Calculated properties

We ran r²SCAN, from the elastic constants on Y2ZrO5 (space group P21/c) and found that its vL (polycrystal) is 7.01 km s⁻¹, its S-wave velocity VS of the polycrystalline aggregate is 3.79 km s⁻¹ and its θD from the elastic constants Cij is 529 K.